Relaxed structures from a DFT study of B on Sb's site in GaAlSb2 (P-4m2)

They can include metastable forms and reference structures, such as a clean host or a free molecule. Learned potentials proposed many of the starting structures, and made any amorphous part.

A periodic cell (Al12BGa12Sb23, charge -2), relaxed in r2SCAN+rVV10:
48
Lattice="-4.3383 -8.6766 -6.1288 4.3383 -8.6766 6.1288 -8.6766 4.3383 6.1288" pbc="T T T"
Al -6.07 -6.501 -3.36
Al -2.585 -6.518 -3.371
Al -2.189 -10.887 -3.03
Sb -6.475 -8.594 -1.63
Sb -2.204 -8.61 -1.636
Sb -6.481 -4.42 -1.627
Sb -2.202 -4.42 -1.633
Sb -2.063 -13.039 -1.438
Ga -8.654 -4.334 -0.063
Ga -8.635 -8.654 -0.049
Ga -4.338 -8.702 -0.044
Ga -0.051 -8.712 -0.038
Ga -4.346 -4.328 -0.046
Ga -0.047 -4.306 -0.036
Ga 0.012 -16.923 0.337
Ga 0.005 -13.446 0.347
B 0.008 -15.189 1.544
Sb -4.32 -10.856 1.521
Sb 0.028 -10.932 1.49
Sb -8.69 -6.498 1.514
Sb -4.361 -6.52 1.505
Sb 0.01 -6.51 1.502
Sb -8.787 -2.194 1.534
Sb -4.352 -2.164 1.512
Sb 0.003 -2.082 1.483
Al -2.176 -6.511 3.048
Al -6.565 -2.171 3.034
Al -2.124 -10.852 3.065
Al -6.479 -10.848 3.102
Al 2.165 -10.804 3.119
Al -6.53 -6.558 3.093
Al 2.173 -6.499 3.095
Al -2.153 -2.161 3.062
Sb -2.168 -8.673 4.607
Sb -6.515 -4.344 4.591
Sb -2.164 -4.342 4.602
Sb -6.513 0.004 4.586
Sb -6.595 -12.989 4.688
Sb -6.605 -8.708 4.689
Sb 2.271 -8.635 4.696
Ga -4.363 -8.701 6.124
Ga 0.023 -8.627 6.136
Ga 0.033 -4.371 6.125
Ga -4.339 -4.342 6.145
Sb -4.314 -2.146 7.649
Sb -4.321 -6.52 7.676
Sb 0.116 -6.491 7.727
Al -2.126 -6.457 9.223

A periodic cell (Al24BGa24Sb47, charge -2), relaxed in r2SCAN+rVV10:
96
Lattice="8.6766 0 -12.2576 4.3383 13.0149 -6.1288 8.6766 4.3383 12.2576" pbc="T T T"
Al 10.876 10.858 -15.309
Sb 10.88 13.098 -13.87
Sb 15.158 13.108 -13.865
Sb 10.842 8.668 -13.781
Ga 13.016 8.662 -12.252
Ga 13.018 13.005 -12.307
Ga 8.679 8.613 -12.226
Ga 8.681 0.457 -11.926
Ga 8.679 3.89 -11.93
Sb 8.681 6.386 -10.763
B 8.68 2.176 -10.702
Sb 13.014 6.488 -10.733
Sb 8.676 10.846 -10.742
Sb 13.016 10.85 -10.745
Sb 17.376 15.197 -10.716
Al 6.937 2.17 -9.485
Al 10.424 2.169 -9.49
Al 6.545 6.502 -9.18
Al 10.824 6.484 -9.187
Al 10.846 10.846 -9.195
Al 15.186 10.848 -9.199
Al 6.508 10.905 -9.152
Sb 10.814 4.249 -7.743
Sb 6.542 4.259 -7.744
Sb 6.505 8.693 -7.653
Sb 10.848 8.671 -7.655
Sb 15.195 8.676 -7.653
Sb 10.843 13.015 -7.644
Sb 15.189 13.016 -7.645
Sb 6.418 13.055 -7.568
Ga 4.392 0.011 -6.17
Ga 4.388 4.333 -6.177
Ga 8.677 4.348 -6.178
Ga 12.969 4.309 -6.181
Ga 4.343 8.748 -6.096
Ga 8.676 8.693 -6.123
Ga 13.017 8.673 -6.124
Ga 13.016 13.004 -6.114
Ga 17.362 13.022 -6.11
Ga 8.647 13.055 -6.139
Sb 4.346 2.173 -4.615
Sb 8.688 2.169 -4.636
Sb 4.335 6.511 -4.616
Sb 8.673 6.503 -4.619
Sb 13.011 6.481 -4.631
Sb 13.041 10.831 -4.573
Sb 17.363 10.842 -4.587
Sb 8.664 10.868 -4.605
Sb 4.34 10.973 -4.629
Sb 12.984 15.183 -4.595
Sb 17.363 15.203 -4.598
Al 6.528 2.166 -3.077
Al 10.845 2.173 -3.07
Al 6.506 6.505 -3.07
Al 10.844 6.506 -3.076
Al 10.839 10.847 -3.065
Al 6.483 10.871 -3.052
Al 15.18 15.181 -3.065
Al 2.194 2.17 -3.03
Al 2.172 6.453 -3.02
Al 15.165 6.499 -3.04
Al 15.214 10.79 -3.002
Sb 6.503 4.333 -1.523
Sb 10.86 4.341 -1.519
Sb 6.511 8.681 -1.527
Sb 10.863 8.674 -1.522
Sb 10.844 13.024 -1.523
Sb 15.189 13.007 -1.516
Sb 2.082 4.301 -1.438
Sb 15.28 4.382 -1.432
Sb 15.278 8.627 -1.44
Ga 4.312 4.303 -0.01
Ga 8.682 4.338 -0.004
Ga 13.047 4.377 -0.003
Ga 13.051 8.642 -0.006
Ga 8.687 8.676 -0.005
Ga 13.016 13.013 0.016
Ga 8.637 13.056 -0.041
Sb 8.721 6.508 1.532
Sb 13.038 10.832 1.525
Sb 8.671 10.871 1.498
Sb 13.023 15.191 1.539
Sb 4.214 2.171 1.563
Sb 13.147 6.509 1.568
Al 6.435 2.171 3.046
Al 10.852 10.867 3.048
Al 6.522 6.505 3.054
Al 10.927 6.513 3.052
Al 10.87 15.244 3.118
Sb 6.508 4.335 4.602
Sb 10.858 4.343 4.604
Sb 10.853 8.688 4.595
Sb 10.855 13.031 4.61
Ga 8.682 4.346 6.137
Ga 8.688 8.668 6.141
Sb 8.682 6.505 7.678

A periodic cell (Al12BGa12Sb23, charge -2), relaxed in HSE06:
48
Lattice="-4.3383 -8.6766 -6.1288 4.3383 -8.6766 6.1288 -8.6766 4.3383 6.1288" pbc="T T T"
Al -6.071 -6.502 -3.357
Al -2.583 -6.516 -3.368
Al -2.187 -10.888 -3.033
Sb -6.472 -8.603 -1.627
Sb -2.207 -8.619 -1.632
Sb -6.477 -4.412 -1.625
Sb -2.207 -4.408 -1.627
Sb -2.075 -13.041 -1.446
Ga -8.654 -4.336 -0.063
Ga -8.636 -8.655 -0.048
Ga -4.339 -8.7 -0.039
Ga -0.047 -8.712 -0.037
Ga -4.349 -4.331 -0.036
Ga -0.045 -4.306 -0.037
Ga 0.012 -16.924 0.339
Ga 0.007 -13.445 0.344
B 0.008 -15.187 1.548
Sb -4.319 -10.853 1.524
Sb 0.027 -10.925 1.5
Sb -8.687 -6.502 1.515
Sb -4.361 -6.523 1.515
Sb 0.006 -6.51 1.505
Sb -8.782 -2.194 1.529
Sb -4.356 -2.165 1.516
Sb -0.001 -2.091 1.495
Al -2.177 -6.511 3.048
Al -6.566 -2.171 3.033
Al -2.125 -10.851 3.065
Al -6.48 -10.846 3.095
Al 2.171 -10.802 3.116
Al -6.532 -6.557 3.094
Al 2.172 -6.497 3.091
Al -2.158 -2.162 3.061
Sb -2.166 -8.673 4.602
Sb -6.513 -4.344 4.586
Sb -2.164 -4.342 4.597
Sb -6.511 0.002 4.581
Sb -6.584 -12.984 4.677
Sb -6.592 -8.71 4.681
Sb 2.261 -8.633 4.686
Ga -4.357 -8.699 6.125
Ga 0.02 -8.63 6.136
Ga 0.028 -4.369 6.129
Ga -4.338 -4.341 6.141
Sb -4.316 -2.148 7.647
Sb -4.317 -6.515 7.676
Sb 0.112 -6.492 7.72
Al -2.125 -6.458 9.224

A periodic cell (Al12BGa12Sb23, charge -1, net moment 1 μB), relaxed in HSE06:
48
Lattice="-4.3383 -8.6766 -6.1288 4.3383 -8.6766 6.1288 -8.6766 4.3383 6.1288" pbc="T T T"
Al -6.075 -6.507 -3.368
Al -2.58 -6.521 -3.377
Al -2.188 -10.893 -3.046
Sb -6.476 -8.608 -1.624
Sb -2.204 -8.622 -1.624
Sb -6.483 -4.421 -1.62
Sb -2.205 -4.415 -1.621
Sb -2.077 -13.049 -1.44
Ga -8.638 -8.658 -0.058
Ga -4.34 -8.705 -0.051
Ga -8.656 -4.338 -0.069
Ga -0.042 -4.312 -0.05
Ga -0.042 -8.715 -0.048
Ga -4.35 -4.341 -0.047
Ga 0.013 -16.919 0.319
Ga 0.009 -13.461 0.325
Sb -4.321 -10.862 1.525
Sb 0.028 -10.93 1.5
Sb -8.689 -6.508 1.519
Sb -4.364 -6.531 1.519
Sb 0.005 -6.514 1.507
Sb -8.787 -2.198 1.536
Sb -4.361 -2.171 1.515
Sb -0.003 -2.096 1.494
B 0.005 -15.191 1.556
Al -2.177 -6.519 3.036
Al -6.568 -2.177 3.025
Al -2.162 -2.167 3.046
Al -6.481 -10.85 3.084
Al -2.126 -10.86 3.051
Al 2.173 -10.806 3.102
Al -6.533 -6.565 3.087
Al 2.173 -6.5 3.074
Sb -2.166 -8.68 4.603
Sb -6.512 -4.349 4.588
Sb -2.164 -4.349 4.595
Sb -6.511 -0.002 4.583
Sb -6.585 -12.986 4.682
Sb -6.592 -8.719 4.686
Sb 2.259 -8.634 4.691
Ga -4.355 -8.706 6.115
Ga 0.017 -8.632 6.124
Ga 0.026 -4.378 6.115
Ga -4.337 -4.346 6.127
Sb -4.317 -2.153 7.647
Sb -4.314 -6.52 7.677
Sb 0.112 -6.498 7.726
Al -2.125 -6.461 9.216

A periodic cell (Al12BGa12Sb23, charge -2), relaxed in DD-RSH-CAM:
48
Lattice="-4.3383 -8.6766 -6.1288 4.3383 -8.6766 6.1288 -8.6766 4.3383 6.1288" pbc="T T T"
Al -6.07 -6.501 -3.357
Al -2.584 -6.516 -3.368
Al -2.189 -10.887 -3.033
Sb -6.474 -8.6 -1.635
Sb -2.205 -8.615 -1.64
Sb -6.478 -4.415 -1.632
Sb -2.205 -4.412 -1.635
Sb -2.07 -13.038 -1.45
Ga -8.655 -4.335 -0.064
Ga -8.635 -8.655 -0.047
Ga -4.338 -8.701 -0.04
Ga -0.048 -8.711 -0.038
Ga -4.348 -4.331 -0.037
Ga -0.046 -4.308 -0.038
Ga 0.012 -16.925 0.341
Ga 0.007 -13.444 0.345
Sb -4.319 -10.854 1.531
Sb 0.029 -10.925 1.501
Sb -8.69 -6.5 1.521
Sb -4.363 -6.523 1.519
Sb 0.007 -6.51 1.511
Sb -8.786 -2.195 1.537
Sb -4.356 -2.164 1.522
Sb -0.001 -2.091 1.495
B 0.008 -15.187 1.556
Al -2.177 -6.511 3.047
Al -6.567 -2.171 3.032
Al -2.123 -10.852 3.065
Al -6.48 -10.846 3.098
Al 2.169 -10.803 3.116
Al -6.533 -6.557 3.094
Al 2.172 -6.497 3.093
Al -2.157 -2.161 3.061
Sb -2.165 -8.673 4.596
Sb -6.513 -4.343 4.581
Sb -2.164 -4.341 4.59
Sb -6.511 0.002 4.576
Sb -6.59 -12.987 4.673
Sb -6.597 -8.708 4.677
Sb 2.266 -8.635 4.682
Ga -4.359 -8.7 6.125
Ga 0.021 -8.628 6.135
Ga 0.03 -4.371 6.128
Ga -4.338 -4.341 6.143
Sb -4.318 -6.517 7.682
Sb 0.114 -6.492 7.731
Sb -4.316 -2.148 7.655
Al -2.125 -6.458 9.224

A periodic cell (Al12BGa12Sb23, charge -1, net moment 1 μB), relaxed in DD-RSH-CAM:
48
Lattice="-4.3383 -8.6766 -6.1288 4.3383 -8.6766 6.1288 -8.6766 4.3383 6.1288" pbc="T T T"
Al -6.074 -6.507 -3.367
Al -2.58 -6.521 -3.377
Al -2.191 -10.892 -3.045
Sb -6.478 -8.605 -1.632
Sb -2.202 -8.619 -1.633
Sb -6.483 -4.424 -1.627
Sb -2.204 -4.419 -1.63
Sb -2.072 -13.046 -1.445
Ga -8.637 -8.658 -0.058
Ga -4.339 -8.706 -0.053
Ga -8.656 -4.337 -0.071
Ga -0.042 -4.313 -0.051
Ga -0.043 -8.715 -0.049
Ga -4.349 -4.341 -0.047
Ga 0.013 -16.92 0.321
Ga 0.009 -13.46 0.326
Sb -4.321 -10.863 1.531
Sb 0.03 -10.93 1.501
Sb -8.691 -6.506 1.525
Sb -4.366 -6.532 1.524
Sb 0.006 -6.514 1.512
Sb -8.79 -2.199 1.545
Sb -4.361 -2.17 1.521
Sb -0.003 -2.096 1.495
B 0.005 -15.191 1.566
Al -2.178 -6.519 3.035
Al -6.569 -2.177 3.024
Al -2.161 -2.166 3.046
Al -6.481 -10.851 3.086
Al -2.124 -10.861 3.051
Al 2.172 -10.807 3.103
Al -6.535 -6.565 3.087
Al 2.173 -6.5 3.077
Sb -2.166 -8.681 4.596
Sb -6.512 -4.349 4.582
Sb -2.164 -4.348 4.589
Sb -6.511 -0.003 4.577
Sb -6.59 -12.989 4.678
Sb -6.596 -8.716 4.682
Sb 2.264 -8.636 4.686
Ga -4.356 -8.707 6.114
Ga 0.019 -8.63 6.123
Ga 0.027 -4.381 6.114
Ga -4.337 -4.346 6.129
Sb -4.315 -6.521 7.684
Sb 0.114 -6.498 7.737
Sb -4.317 -2.153 7.655
Al -2.125 -6.461 9.216
